First-principles data

r²SCAN with HSE06 band edges gives Se on O's site in YAG (Y3Al5O12) (space group Ia-3d) (remark: a charge may not be stable; such peaks were too low in GaN) a PL peak position for radiative electron capture by the +1 charge state of 2.83 eV.
r²SCAN+rVV10 with HSE06 band edges predicts that the palladium interstitial in wurtzite cadmium monosulfide (remark: a lower state may be missing; such peaks were too low in GaN) has a PL peak position for radiative electron capture by the +1 charge state of 1.01 eV.